Task: estimate the r2SCAN+rVV10 result for S2 Tl1 Y1 (space group R-3m).
Answer: modulus of rigidity 30 GPa and Young's modulus 76 GPa

Task: estimate the r²SCAN result for Li1 O6 Ru1 Sr3 (space group R-3c).
Answer: modulus of rigidity 57 GPa and Young's modulus 144 GPa

Task: estimate the r2SCAN+U result for Cu3 Mg1 O14 V4 (space group P1).
Answer: modulus of rigidity 31 GPa and Young's modulus 82 GPa

Q: What does r2SCAN+U give for Ni1 O9 S3 (space group Cc)?
A: The modulus of rigidity is 15 GPa and the Young's modulus is 39 GPa.

Q: What does r2SCAN+U give for Co1 Cu2 O4 (space group C2/m)?
A: The modulus of rigidity is 73 GPa and the Young's modulus is 188 GPa.

Q: What does r2SCAN+rVV10 give for B1 O9 Sm3 W1 (space group P6_3)?
A: The modulus of rigidity is 65 GPa and the Young's modulus is 169 GPa.

Task: estimate the r²SCAN result for Ca2 O6 Ru1 Sc1 (space group P2_1/c).
Answer: modulus of rigidity 91 GPa and Young's modulus 231 GPa

Q: What does r2SCAN+rVV10 give for Pb2Ti3O8 (space group C2/m)?
A: The modulus of rigidity is 41 GPa and the Young's modulus is 107 GPa.